Simulation summary

CsRb2K3TeS2Se3 in P1
functional: LAK
remark: doubtful: it includes the strain energy of another functional's geometry
energy of mixing from Rb3K3TeS2Se3 and Cs3K3TeS2Se3 in the R3 structure: 2.322 meV/atom